## bismuth oxysulfide (Bi2O2S) (space group I4/mmm), P at the O position (PO), 1 out of 10
WC results
remark: doubtful
cell spin magnetic moment: 0.019 μ_B
largest local magnetic moment (spin contribution): 0.006 μ_B

## GaAlB2N4 (space group P3m1), Cd substituting for Ga, 1 in 4
DFT (r2SCAN) results
remark: doubtful
cell spin magnetic moment: 1 μ_B
largest local magnetic moment (spin contribution): 0.120 μ_B

## Hf2PtCu intermetallic (space group P4/mmm), (110) surface, 9.4-Å-thick slab
DFT (r2SCAN) results
specific surface energy: 1.73 J m⁻²

## CoCuSi4 (space group R-3m)
DFT (PBEsol) results
remark: doubtful: it includes the strain energy of another functional's geometry
E_f: -0.20 eV/atom

## HfWNi4 intermetallic (space group C2/m)
DFT (PBEsol) results
E_f: -0.28 eV/atom

## germanium telluride (GeTe), neutral vacancy on the Te sublattice (VTe) in a sheet, 36-atom simulation cell
DFT (PBEsol) results
geometric thickness (center to center of the outermost atoms): 3.165 Å
average outward displacement of the defect's nearest neighbors: -0.304 Å
largest displacement of a host atom: 0.848 Å

## tetradymite-type Sb2SeTe2, 2D sheet, 3-layer slab
DFT-LDA results
ionization energy: 4.96 eV

## galena (lead(II) sulfide) (space group Fm-3m), In at the Pb position (InPb), 25% In substitution
DFT (PBE) results
unit-cell parameter a: 5.952 Å
average bond length at the dopant site (6 nearest neighbors): 2.976 Å
volume change per atom: -2.757 %

## Ga2SeS, neutral vacancy on the Ga sublattice (VGa) (next to 1 Ga, 1 S and 2 Se) in a sheet, 36-atom simulation cell, with respect to the elemental phases
MACE-MPA-0 (machine-learned potential) results
energy of formation: 2.42 eV

## KF (space group Fm-3m), (001) surface, 15.9 Å film
SCAN results
computed bandgap energy: 6.07 eV
experiment: bulk KF (NaCl structure, Fm-3m): band gap = 11.0 eV (approximate value)

## manganese nickel phosphide Mn6Ni16P7 (space group Fm-3m)
SevenNet-0 (machine-learned potential) results
E_f: -0.44 eV/atom

## TaWCo6 intermetallic (space group P-6m2)
DFT (PBEsol) results
remark: doubtful: it includes the strain energy of another functional's geometry
E_f: -0.16 eV/atom

## TaNbCN (space group I-4m2)
PET-OMAD-S (machine-learned potential) results
cell volume per atom: 10.7 Å^3/atom

## rock-salt BaS (space group Fm-3m), neutral Li interstitial, 32-atom cell
PBE0 results
computed largest energy gap near the Fermi level: 2.780 eV
computed energy gap between occupied and unoccupied states: 0.105 eV
largest local magnetic moment (spin contribution): 0.008 μ_B
experiment: undoped BaS (rock salt, Fm-3m): band gap = 3.78 eV (indirect)

## Ga3Al3P5As (space group P1), neutral P interstitial, 24-atom cell
MS2 results
computed energy gap between occupied and unoccupied states: 0.000 eV

## zirconium carbide (ZrC) (space group R3m), (11-20) surface, 9.9-Å-thick slab
PET-MAD-S 1.6 (machine-learned potential) results
specific surface energy: 2.42 J m⁻²
experiment: ZrC (Fm-3m): mean surface energy = 0.9 J/m²

## Bi2InSbS6 (space group Cm)
PET-OMat-S+D3(BJ) (machine-learned potential) results
cell volume per atom: 23.7 Å^3/atom

## zirconium carbosulfide MAX phase (space group P6_3/mmc), N at the C position (NC), 1 out of 8
DFT (PBEsol) results
electronic DOS in a window of about ±0.4 eV centered on the Fermi energy: 0.240 states/eV per atom

## Ta2AsP(010) surface (space group Imm2), 6.8-Å-thick slab
DFT (r2SCAN) results
work function: 4.86 eV

## Ag2CuSn intermetallic (space group Pmm2), Au at the Cu position (AuCu), 25% Au substitution
DFT (PBEsol) results
electronic DOS in a window of about ±0.4 eV centered on the Fermi energy: 0.258 states/eV per atom

## titanium tantalum telluride TiTaTe4 (space group P-3m1)
PBE+D3(BJ) results
unit-cell parameter a: 3.670 Å
c-axis lattice parameter: 12.99 Å

## Li2AgCd intermetallic (space group F-43m)
PET-OMAD-S (machine-learned potential) results
arithmetic mean of the Voigt and Reuss shear moduli: 11.96 GPa
Young's modulus (Voigt–Reuss–Hill average): 33.12 GPa
C11: 77.35 GPa
C12: 19.40 GPa
C13: 46.04 GPa
C33: 50.87 GPa

## SnSSe (space group P2_1/m), 2D sheet, 1 monolayer
PBE+D3(BJ) results
cleaving energy: 0.33 J m⁻²

## Ba3Zn3AsPTeO14 (space group P3)
DFT (PBE) results
average electron effective mass: 0.46 m_0